First-principles data

We ran r2SCAN meta-GGA on the (001) surface of rock salt AlAs (Fm3̄m) (thickness t = 10.5 Å) and found that its workfunction is 4.96 eV.
When the (100) surface of CaBe2Ge2-type LaIr₂Si₂ (thickness t = 4.2 Å) is calculated with DFT (PBEsol), the workfunction is 3.98 eV.
We ran DFT-LDA on the (100) surface of CoPd₃Ni₂ (C2/m) (thickness t = 6.4 Å) and found that its workfunction is 5.41 eV.
We ran DFT (PBE) on Ti substituting for Bi in a sheet of BiSbSe3 (1 in 4) (remark: doubtful) and found that its workfunction is 4.35 eV.
We ran DFT (PBE) on a (100) film of WMoSi4 (about 8 Å thick ({001} on the underlying tetragonal axes), with Al for the outermost Si) and found that its workfunction is 3.29 eV.
We ran r2SCAN meta-GGA on the (100) surface of AgCuIn4 (I422) (13.8 Å film) and found that its workfunction is 4.07 eV.
When the (001) surface of FeB-type HfSi (thickness t = 10.5 Å) is calculated with DFT (PBE), the workfunction is 4.04 eV.
When the (100) surface of TiNbP₂ (Imm2) (thickness t = 8.3 Å) is calculated with DFT (PBE), the workfunction is 4.54 eV.
When the (110) surface of Li₂AgAl (F4̄3m) (thickness t = 11.0 Å) is calculated with DFT (PBEsol), the workfunction is 3.87 eV.
We ran DFT (PBEsol) on a F-for-O substitution in a sheet of Tl₂O (1 out of 12) (remark: doubtful) and found that its workfunction is 3.78 eV.
When the (110) surface of Ni₂AuSn (Fm3̄m) (thickness t = 4.3 Å) is calculated with DFT (PBE), the workfunction is 4.72 eV.
We ran DFT (PBE) on the (100) surface of TaWN₂ (Imm2) (thickness t = 5.8 Å) and found that its workfunction is 4.49 eV.